Computed values

Q: What does DFT (r2SCAN) give for copper palladium oxide (Cu$_{3}$PdO$_{6}$) (P2/m, No. 10)?
A: The ρ is 6.48 g/cm^3, the formation energy with respect to competing phases is 53 meV atom⁻¹, the E$_{coh}$ per atom is 3.84 eV per atom and the total DOS at the Fermi energy is 0.24 per eV per atom.

Task: estimate the r2SCAN+rVV10 result for Ba15MoP48 (P1) (no spin).
Answer: ρ 3.82 g/cm^3 and E$_{coh}$ per atom 4.02 eV per atom

Q: What does DFT (r2SCAN) give for Li2Mg7 (Fmmm) (no spin)?
A: The ρ is 1.59 g/cm^3, the E$_{coh}$ per atom is 1.71 eV per atom and the total DOS at the Fermi energy is 0.277 per eV per atom.

Task: estimate the DFT (r2SCAN) result for rubidium hafnium telluride (RbHf$_{5}$Te$_{8}$) (C2/m, No. 12).
Answer: ρ 7.96 g/cm^3, formation energy with respect to competing phases 22 meV atom⁻¹, E$_{coh}$ per atom 4.60 eV per atom and total DOS at the Fermi energy 0.31 per eV per atom

Q: What does DFT (r2SCAN) give for titanium gallium aluminum germanide (Ti$_{4}$Ga$_{2}$AlGe$_{5}$) (I$\bar{4}$m2, No. 119)?
A: The ρ is 6.27 g/cm^3, the formation energy with respect to competing phases is 26 meV atom⁻¹, the E$_{coh}$ per atom is 4.40 eV per atom and the total DOS at the Fermi energy is 0.46 per eV per atom.

Q: What does DFT (r2SCAN) give for wurtzite-stannite CdLi$_{2}$GeS$_{4}$?
A: The ρ is 3.19 g/cm^3, the formation energy with respect to competing phases is -10 meV atom⁻¹ and the E$_{coh}$ per atom is 3.48 eV per atom.

Q: What does DFT (r2SCAN) give for intermetallic Hf$_{2}$Ta$_{2}$Al$_{3}$ (P6/mmm, No. 191)?
A: The ρ is 10.72 g/cm^3, the formation energy with respect to competing phases is -11 meV atom⁻¹, the E$_{coh}$ per atom is 6.05 eV per atom and the total DOS at the Fermi energy is 0.47 per eV per atom.

Q: What does DFT (r2SCAN) give for yttrium nickel arsenide (Y$_{3}$Ni$_{4}$As$_{4}$) (Immm, No. 71)?
A: The ρ is 7.34 g/cm^3, the formation energy with respect to competing phases is 97 meV atom⁻¹, the E$_{coh}$ per atom is 4.84 eV per atom and the total DOS at the Fermi energy is 0.35 per eV per atom.